First-principles data

Formula	System	Theory	Remark	Result
isolated slab with 6 metal-atom layers built from bulk antipolar Pbca HfO2 in the (100) orientation	indexed on a 10.0 × 5.2 × 5.0 Å cell, with 2 H2O taken up on each face per 26 Å² cell	HSE06 on r2SCAN+rVV10 geometries	the same calculation in r2SCAN+rVV10 missed its lab check; the bare film is only metastable	ΔE_ads per H2O vs. the bare slab (exothermic if negative) -1.631 eV
a free-standing (001) film of 6 cation layers cut from polar orthorhombic (Pca21) Hf0.5Zr0.5O2	polar axis c, Hf and Zr in alternate planes, with 2 × (O added as a peroxide) on each face per 26 Å² cell, faces named by its polarization as cut	one-shot HSE06 on r2SCAN+rVV10 orbitals and geometries	not checked against measurements; the film left that phase as it relaxed, and what it became depends on the search; rough, as the bare film leaves this phase	adsorption energy per O atom as peroxide, relative to the bare film and O2 (negative if favorable) 0.458 eV
slab model of the orthorhombic Pca21 ZrO2 (100) surface (free-standing, 6 cation layers)	polar axis c, with 2 × (O added as a peroxide) on each face per 26 Å² cell	one-shot HSE06 on r2SCAN+rVV10 orbitals and geometries	not checked against measurements; the bare film is only metastable	adsorption energy per O atom as peroxide, relative to the bare film and O2 (negative if favorable) 0.521 eV; change in ionization potential relative to the bare film (from the bulk VBM, averaged over both surfaces) 1.22 eV